Calculated properties

When CdGa2Se2Te2 (C2) is calculated with r2SCANh, the calculated band gap is 2.05 eV.